Computed values

## a-In–Ga–Zn–O with cation ratio In:Ga:Zn = 1:2:1, O atom (bonded to 3 In and 1 Ga; 2.86 Å from the defect) at an O vacancy holding one H (charge -1; as H on metal; the missing O was bonded to 3 Ga; nearest metals In at 1.6 Å, Zn at 1.7 Å, In at 2.6 Å, Ga at 2.7 Å and Zn at 3.9 Å)
LAK on r²SCAN geometries results
remark: such values missed their lab check; a learned potential made the glass; metals trap two of the electrons, and in HSE06 such forms are almost never as stable as charge +1; the sign means little, as η is near 1
¹⁷O quadrupole coupling C_Q (eQV_zz/h): 2.34 MHz

## α-cristobalite SiO2(101) with 4.9 Si-CH3 per nm², etch step (*O)3Si(CH3) + HCl(g) → (*O)3SiCl + CH4(g) (HCl replacing CH3), 1.63 nm² cell
transition-state theory on HSE06-D3(BJ)//r²SCAN+rVV10 results
remark: r2SCAN+rVV10 missed its lab check on barriers
decadic logarithm of the barrier-crossing frequency per vacant site in s⁻¹ from the gas at 1 Torr and 25 °C: -26.9
decadic logarithm of the barrier-crossing frequency per vacant site in s⁻¹ from the gas at 1 Torr and 250 °C: -14.2
decadic logarithm of the barrier-crossing frequency per vacant site in s⁻¹ from the gas at 1 Torr and 600 °C: -7.4
log₁₀ of the surface reaction rate constant k (s⁻¹) from the adsorbed state at 25 °C: -22.4
log₁₀ of the surface reaction rate constant k (s⁻¹) from the adsorbed state at 250 °C: -7.6
log₁₀ of the surface reaction rate constant k (s⁻¹) from the adsorbed state at 600 °C: 0.2